{"compound": "AgMoNi2", "space_group": "I4/mmm", "method": "HISS", "calculated band gap [eV]": 0.0}